## LiCrOS [P3m1]
PBEsol results
remark: not the ground state
density: 3.720 g/cm³
mean NN distance: 2.193 Å
lattice parameter along the a axis: 3.123 Å
c-axis length: 5.654 Å
mean distance between the chromium site and the 7 closest atoms: 2.234 Å

## orthorhombic CN4Ta2Zr3 [#38]
revPBE results
density of states within about 0.2 eV of the Fermi energy: 0.457 states/eV per atom

## trigonal Ga7InSe5Te3 [#156], +3.38% shear strain between [11-20] and [0001]
PBE+D3(BJ) results
strain energy per atom: 0.877 meV/atom
shear stress τ: 0.297 GPa

## cubic NaTl [#227]
PBEsol results
density of states within about 0.2 eV of the Fermi energy: 0.345 states/eV per atom
⟨v_F⟩: 7.022 10⁵ m/s

## Bi-I
TPSS results
remark: doubtful: the k-mesh, or the interpolation on it, may be too coarse
density of states within about 0.4 eV of the Fermi energy: 0.203 states/eV per atom

## monoclinic InSbSeTe2 [#12]
PBE+D3(BJ) results
mean distance between the indium site and the 6 closest atoms: 2.951 Å

## ZrTi3Si8 [Amm2], +1.6% uniaxial strain along [010]
PET-MAD-S 1.6 (machine-learned potential) results
cell volume per atom: 14.9 Å³ per atom

## tetragonal Br4CdHg [#115]
PBE+D3(BJ) results
lattice parameter along the a axis: 4.174 Å
c-axis length: 11.40 Å
density: 5.289 g/cm³
mean NN distance: 2.649 Å
shortest Hg–X distance (X in the first shell): 2.666 Å
d_max from Hg to its first coordination shell: 2.666 Å

## trigonal Cd2Se3Zn [#156], +1.5% biaxial strain in the (11-20) plane, other dimensions held
PET-OMAD-S (machine-learned potential) results
strain energy per atom: 4.432 meV/atom
average in-plane stress (tensile positive): 1.748 GPa

## SbFeO3 [R3c], +1% biaxial strain in the (0001) plane, other dimensions held
PBEsol results
largest atomic spin magnetic moment: 3.462 Bohr magnetons
strain energy per atom: 1.778 meV/atom
average in-plane stress (tensile positive): 2.368 GPa

## tetragonal O3PbTi [#99], +2% biaxial strain in the (001) plane, other dimensions held
PET-OMat-S (machine-learned potential) results
strain energy per atom: 8.517 meV/atom
average in-plane stress (tensile positive): 4.572 GPa

## orthorhombic BrCl5CsGa2Rb [#44]
PET-OMat-S+D3(BJ) (machine-learned potential) results
formation enthalpy: -1.63 eV/atom

## orthorhombic CoNiW2 [#47]
PBE results
formation enthalpy: 0.05 eV/atom

## trigonal GeO8SiZn4 [#156]
LDA results
conduction-band effective mass: 0.29 mₑ

## rhombohedral MgSSeZn [#160]
PBEsol results
density: 3.699 g/cm³
mean NN distance: 2.384 Å
lattice parameter along the a axis: 3.996 Å
c-axis length: 19.54 Å
mean distance between the magnesium site and the 4 closest atoms: 2.472 Å

## hexagonal InGaO3 [P63/mmc], +3% uniaxial strain along [0001], other dimensions held
PBEsol results
conduction-band effective mass: 0.18 mₑ

## C15 MgZn2, started as Fd-3m
r2SCAN results
density of states within about 0.2 eV of the Fermi energy: 0.207 states/eV per atom

## zincite (OZn)
PBEsol results
K_0: 145 GPa
experiment: bulk modulus 142.6 GPa (zincite, single crystal, 298 K, adiabatic, constant electric field)

## AlCl4Li, 2D sheet
HSE06 results
electron affinity: 2.60 eV

## BiTeCl, sheet, -1.6% uniaxial strain along a shortest lattice vector
SCAN results
strain energy per atom: 1.358 meV/atom
uniaxial membrane stress (negative in compression): -0.508 N/m

## Ni2SiO5 [Cmc21]
r2SCAN results
largest atomic spin magnetic moment: 1.110 Bohr magnetons

## orthorhombic FeGeSi [#46], +1.8% shear strain between [001] and [100]
PBE results
mean NN distance: 2.448 Å
shortest Ge–X distance (X in the first shell): 2.481 Å
d_max from Ge to its first coordination shell: 2.544 Å

## Li2AuGe [F-43m]
r²SCAN+D3(BJ) results
density of states within about 0.2 eV of the Fermi energy: 0.246 states/eV per atom
⟨v_F⟩: 10.13 10⁵ m/s

## GeSi3O8 [P3], +2% biaxial strain in the (10-10) plane, other dimensions held
rigid-ion Morse (force field) results
strain energy per atom: 9.089 meV/atom
average in-plane stress (tensile positive): 3.979 GPa

## cubic CaFe4Hf [#216]
rev-vdW-DF2 results
remark: doubtful: it includes the strain energy of another functional's geometry
formation enthalpy: -0.02 eV/atom

## hexagonal C2GePb [#187]
r2SCAN results
remark: doubtful: the gap is so narrow that the bands may be crossed or inverted
theoretical minimum direct energy gap: 0.086 eV

## CdGeI4, 2D sheet
PBE results
formation enthalpy: -0.65 eV/atom

## tetragonal InLiO2 [#129], +0.75% biaxial strain in the (001) plane
GW (G0W0@PBEsol) results
theoretical minimum direct energy gap: 2.672 eV

## SSb2Te2, 2D sheet
PBE+D2 results
remark: doubtful
electron affinity: 4.85 eV

## monoclinic Au7Zn [#10]
MACE-MPA-0 (machine-learned potential) results
K_0: 125 GPa

## MoReS4, sheet
LDA (VWN) results
theoretical electronic band gap: 0.00 eV

## MgSiN2 [R-3m]
PBEsol results
cell volume per atom: 8.4 Å³ per atom